Simulation summary

formula, case, method, remark, result
SiO2(101) surface (α-cristobalite) bearing 4.9 OH/nm² as single silanols, "reaction O-SiH2(NHtBu)* → O-SiH2(NH2)* + Me2C=CH2 (alkene elimination; following O-H* + SiH2(NHtBu)2 → O-SiH2(NHtBu)* + tBuNH2; the grafted Si is bonded to one O of the surface), 1.63 nm² simulation cell", r2SCAN+rVV10, not checked against measurements, energy barrier 1.86 eV; reverse barrier from the adsorbed products 1.23 eV
2×1 reconstruction of Si(100) with one NH2 and one H coadsorbed on each dimer and NH2 at the same end of every dimer in a row, "reaction C4H9S* → C4H8 + SH* at a full inhibitor layer of butanethiol (bound by BuSH + NH2* → C4H9S* + NH3; 3.4 per nm²), 1.18 nm² periodic slab model", optB88-vdW//r2SCAN+rVV10, r2SCAN+rVV10 missed its lab check on layers' densities and losses, "energy barrier 2.39 eV; reaction energy before product desorption 0.71 eV; ΔEr (gaseous product desorbed) 1.34 eV; byproduct desorption energy, E_des 0.63 eV"